Relaxed structures from a DFT study of As on Ga's site next to Be on Ga's site in GaAs (F-43m)

They can include metastable forms, forms that only their symmetry keeps from distorting, and reference structures, such as a clean host or a free molecule. Many lattices were held, and may come from another functional. Learned potentials proposed many of the starting structures, and made any amorphous part.

A supercell with the defect (109 As, 1 Be and 106 Ga atoms, charge +1), relaxed in r2SCAN:
216
Lattice="0 0 -17.0037 17.0042 0 0 0 -17.0043 0" pbc="T T T"
Ga 11.322 -16.994 -16.989
Ga 8.491 -14.179 -16.999
Ga 14.168 -14.166 -16.991
Ga 0.005 -11.337 -16.999
Ga 5.671 -11.339 -17.001
Ga 11.334 -11.335 -17.001
Ga 2.851 -8.511 -16.987
Be 2.851 -2.902 -16.986
Ga 8.492 -2.834 -17
Ga 14.162 -2.778 -16.978
Ga 5.632 -0.046 -16.977
Ga 16.996 -0.015 -17.001
Ga 0.109 -5.656 -16.945
As 1.518 -4.164 -15.654
As 4.138 -1.5 -15.699
As 1.425 -15.605 -15.593
As 7.07 -15.603 -15.592
As 12.753 -15.587 -15.583
As 4.251 -12.757 -15.587
As 9.915 -12.756 -15.588
As 15.59 -12.753 -15.584
As 1.419 -9.921 -15.584
As 7.085 -9.918 -15.586
As 12.757 -9.915 -15.588
As 4.254 -7.079 -15.584
As 9.919 -7.082 -15.587
As 15.599 -7.061 -15.601
As 12.767 -4.254 -15.596
As 7.076 -4.249 -15.587
As 9.915 -1.418 -15.585
As 15.6 -1.417 -15.566
Ga 14.168 -16.999 -14.161
Ga 0.003 -14.18 -14.177
Ga 5.669 -14.179 -14.169
Ga 11.332 -14.169 -14.167
Ga 2.837 -11.34 -14.167
Ga 8.501 -11.337 -14.169
Ga 14.172 -11.335 -14.168
Ga 0.009 -8.493 -14.172
Ga 5.667 -8.499 -14.171
Ga 11.336 -8.5 -14.171
Ga 8.496 -5.663 -14.173
Ga 14.181 -5.666 -14.164
Ga 2.823 -5.642 -14.194
Ga 0.048 -2.866 -14.192
Ga 5.616 -2.816 -14.222
Ga 11.34 -2.83 -14.175
Ga 2.861 -0.046 -14.206
Ga 8.492 -0.001 -14.168
As 4.246 -15.602 -12.768
As 9.917 -15.589 -12.754
As 15.59 -15.587 -12.752
As 1.417 -12.758 -12.757
As 7.084 -12.755 -12.754
As 12.754 -12.753 -12.753
As 4.252 -9.918 -12.753
As 9.919 -9.918 -12.754
As 15.59 -9.915 -12.757
As 1.423 -7.074 -12.763
As 7.085 -7.083 -12.753
As 12.755 -7.083 -12.756
As 4.251 -4.249 -12.762
As 9.92 -4.249 -12.758
As 15.602 -4.248 -12.762
As 1.421 -1.418 -12.76
As 7.06 -1.424 -12.778
As 12.754 -1.418 -12.753
Ga 2.839 -14.179 -11.347
Ga 8.502 -14.17 -11.336
Ga 14.172 -14.17 -11.336
Ga 0.005 -11.336 -11.337
Ga 5.669 -11.337 -11.337
Ga 11.335 -11.336 -11.337
Ga 2.834 -8.495 -11.343
Ga 8.5 -8.502 -11.338
Ga 14.171 -8.504 -11.338
Ga 0.003 -5.671 -11.342
Ga 5.665 -5.662 -11.342
Ga 11.333 -5.667 -11.34
Ga 2.838 -2.834 -11.347
Ga 8.489 -2.833 -11.349
Ga 14.178 -2.837 -11.346
Ga 0.008 -0.004 -11.345
Ga 5.67 -0.001 -11.346
Ga 11.334 -0.001 -11.337
As 1.418 -15.588 -9.923
As 7.084 -15.589 -9.922
As 12.754 -15.588 -9.919
As 4.25 -12.756 -9.923
As 9.919 -12.753 -9.919
As 15.589 -12.756 -9.917
As 1.419 -9.913 -9.918
As 7.084 -9.918 -9.919
As 12.753 -9.92 -9.92
As 4.25 -7.082 -9.919
As 9.918 -7.084 -9.92
As 15.59 -7.086 -9.922
As 1.42 -4.252 -9.925
As 7.08 -4.249 -9.918
As 12.755 -4.249 -9.925
As 4.253 -1.418 -9.923
As 9.917 -1.419 -9.921
As 15.589 -1.416 -9.925
Ga 2.849 -16.994 -8.517
Ga 0.009 -14.174 -8.5
Ga 5.671 -14.169 -8.506
Ga 11.336 -14.171 -8.503
Ga 2.837 -11.335 -8.504
Ga 8.501 -11.337 -8.503
Ga 14.171 -11.338 -8.504
Ga -0.001 -8.498 -8.498
Ga 5.667 -8.501 -8.502
Ga 11.332 -8.506 -8.506
Ga 2.834 -5.663 -8.506
Ga 8.498 -5.667 -8.505
Ga 14.159 -5.681 -8.517
Ga 0.004 -2.834 -8.522
Ga 5.663 -2.83 -8.499
Ga 11.337 -2.841 -8.502
Ga 8.502 -0.001 -8.504
Ga 14.175 -0.003 -8.509
As 4.255 -15.587 -7.085
As 9.919 -15.588 -7.085
As 15.584 -15.597 -7.076
As 1.42 -12.755 -7.083
As 7.085 -12.753 -7.085
As 12.754 -12.755 -7.084
As 4.25 -9.915 -7.081
As 9.918 -9.92 -7.085
As 15.589 -9.922 -7.086
As 1.423 -7.074 -7.073
As 7.082 -7.083 -7.083
As 12.751 -7.088 -7.088
As 4.242 -4.254 -7.071
As 15.587 -4.254 -7.103
As 9.913 -4.249 -7.084
As 1.422 -1.416 -7.101
As 7.085 -1.418 -7.084
As 12.762 -1.413 -7.076
Ga 0.059 -16.98 -5.685
Ga 5.677 -16.999 -5.67
Ga 2.847 -14.166 -5.67
Ga 8.502 -14.17 -5.666
Ga 14.174 -14.165 -5.665
Ga 0.004 -11.337 -5.669
Ga 5.67 -11.335 -5.667
Ga 11.334 -11.338 -5.667
Ga 2.836 -8.499 -5.655
Ga 8.5 -8.504 -5.667
Ga 14.16 -8.516 -5.679
Ga 5.674 -5.666 -5.657
Ga 11.321 -5.681 -5.679
Ga 16.956 -5.686 -5.682
Ga 14.153 -2.888 -5.685
Ga 2.86 -2.778 -5.677
Ga 8.492 -2.837 -5.66
Ga 11.33 -0.004 -5.664
As 12.762 -15.597 -4.254
As 15.587 -7.105 -4.251
As 12.735 -4.254 -4.251
As 15.584 -1.406 -4.254
As 1.427 -15.582 -4.237
As 7.086 -15.587 -4.248
As 4.254 -12.753 -4.248
As 9.921 -12.756 -4.249
As 15.588 -12.751 -4.25
As 1.42 -9.922 -4.249
As 7.081 -9.915 -4.249
As 12.752 -9.922 -4.249
As 4.237 -7.06 -4.239
As 9.916 -7.086 -4.249
As 1.436 -4.267 -4.246
As 7.076 -4.248 -4.236
As 4.272 -1.417 -4.238
As 9.913 -1.416 -4.25
Ga 14.156 -5.685 -2.883
Ga 14.154 -16.98 -2.775
Ga 0.002 -14.158 -2.832
Ga 5.661 -14.18 -2.831
Ga 11.338 -14.174 -2.825
Ga 2.839 -11.337 -2.829
Ga 8.501 -11.336 -2.829
Ga 14.17 -11.337 -2.83
Ga 0.009 -8.515 -2.825
Ga 5.666 -8.493 -2.825
Ga 11.34 -8.498 -2.836
Ga 8.496 -5.671 -2.831
Ga 5.646 -2.866 -2.786
As 0.032 -2.818 -2.802
Ga 11.316 -2.834 -2.83
Ga 2.837 -0.015 -2.842
Ga 8.493 -0.004 -2.826
Ga 2.892 -5.656 -2.725
As 4.245 -15.605 -1.409
As 9.915 -15.588 -1.416
As 15.601 -15.582 -1.407
As 1.42 -12.753 -1.414
As 7.082 -12.758 -1.417
As 12.755 -12.755 -1.414
As 4.254 -9.921 -1.415
As 9.92 -9.913 -1.415
As 15.589 -9.922 -1.415
As 1.425 -7.099 -1.409
As 7.075 -7.074 -1.411
As 12.765 -7.074 -1.412
As 9.913 -4.252 -1.414
As 15.593 -4.267 -1.398
As 7.078 -1.418 -1.413
As 12.737 -1.416 -1.412
As 4.184 -4.164 -1.316
As 1.526 -1.493 -1.308
Ga 2.835 -14.176 0
Ga 8.495 -8.495 0
Ga 14.183 -8.499 0.002
Ga 11.332 -5.663 -0.001
Ga 5.643 -5.642 -0.011
